When Fe3Co6NiPd5 (Cm) is calculated with r2SCAN (remark: doubtful: it includes the strain energy of another functional's geometry), the formation energy referenced to the R3m phases of FeCo2Ni2 and FeCo2Pd2 is 15.85 meV per atom.